DFT results

At the r2SCAN+rVV10 level, the reaction Si-C + NH3 → Si-NH2 + H-C of one molecule with one Si-C bond in hydrogenated amorphous SiCN with 39 atomic percent hydrogen (simulated as Si₃₆N₂₂C₂₈H₅₄) (Si–C scission at a site chosen as representative, 1.85 Å bond, target Si bound to 1 H, 1 N and 2 C, leaving-group C to 1 H and 3 Si at 106°, 110° and 116° to the cleaved bond) (remark: the glass is a bond-switching model) shows a calculated gap of the cell at Γ (before the molecule comes) of 4.08 eV, a calculated gap of the cell at Γ (with the molecule beside it, before it reacts) of 4.08 eV, a calculated gap of the cell at Γ (at the transition state) of 4.01 eV and a calculated gap of the cell at Γ (in the product) of 4.09 eV.